First-principles data

Calculations on a free-standing (0001) film of 3 cation layers cut from wurtzite (P63mc) GaN (2×2 cell, with 3 × (OH⁻ added on the positive face and H⁺ added on the negative face) per 35 Å² cell) with r2SCAN+rVV10 (remark: not checked against measurements) yield a surface excess stress parallel to the cell edge of length 6.37 Å (positive values indicate tension) of 1.34 N/m, a diagonal component of the surface stress tensor perpendicular to the 6.37 Å lattice vector (tension taken as positive) of -0.39 N/m and a magnitude of the shear component of the surface stress along the 6.37 Å axis of 0.07 N/m.